First-principles data

Formula  Case  Method  Remark  log10 of the equilibrium fractional coverage by the intact molecule at 250 °C, ignoring reactions
amorphous HfO2 with 6.7 OH per nm²  HfCl4 adsorbed on a full inhibitor layer of FC6H4NH2 (bound by FC6H4NH2 + OH* → C6H5NF* + H2O; 3.3 per nm²), less one molecule per cell,, 1.19 nm² cell, gas at 10 Pa  transition-state theory on HSE06-D3(BJ)//r²SCAN+rVV10  not checked against measurements; one patch of a glass that a learned potential made; with estimated vibrations  0.0
bare TiN(100) slab  diethylzinc adsorbed on a full inhibitor layer of butanethiol (bound by BuSH → C4H9S* + ½ H2; 5.6 per nm²), 1.78 nm² cell, gas at 10 Pa  transition-state theory on rev-vdW-DF2//r²SCAN+rVV10  not checked against measurements; its electronic state is in doubt; the reference layer relaxed to a lower form; with estimated vibrations  -10.7
amorphous SiO2 with 4.1 OH per nm²  bis(hexafluoroacetylacetonato)copper adsorbed on a full inhibitor layer of (dimethylamino)trimethylsilane (bound by SiMe3(NMe2) + H* → SiC3H9* + C2H7N; 2.8 per nm²), less one molecule per cell,, 1.45 nm² cell, gas at 10 Pa  transition-state theory on rev-vdW-DF2//r²SCAN+rVV10  not checked against measurements; one patch of a glass that a learned potential made; the slab has a lower form; with estimated vibrations  -7.5
bare W(110)  HfI4 adsorbed on a full inhibitor layer of aniline (bound by aniline → C6H6N* + ½ H2; 2.7 per nm²), less one molecule per cell,, 1.48 nm² cell, gas at 10 Pa  transition-state theory on r²SCAN+rVV10  not checked against measurements; with estimated vibrations  0.0